Simulation summary

rev-vdW-DF2 gives substitutional Ru at a site 2.2 Å below the Ta(110) surface (remark: this method missed its lab check on pure metals) a substitution energy (Ru taken from solid Ru, Ta returned to solid Ta) of -0.82 eV and a segregation energy (from the like site 4.6 Å deep, negative if this site is favored) of 0.35 eV.
r2SCAN on r2SCAN+rVV10 geometries predicts that the reaction Si-Si + NH3 → Si-NH2 + H-Si of one molecule with one Si-Si bond in SiOₓ glass (x = 1.5, simulated as Si₄₄O₆₆) (at one 2.42 Å Si–Si bond selected for a low-lying TS, attacked centre linked to 2 O and 2 Si, leaving centre to 2 O and 2 Si with its back bonds at 102°, 111° and 117° to that bond) (remark: barely checked against measurements; the glass is a bond-switching model; probably about 0.2 eV too low, to judge by coupled cluster on molecules) has a transition-state energy (relative to the free gas and the empty glass) of 1.19 eV and an activation barrier (from the molecule's lowest state beside the bond) of 1.21 eV.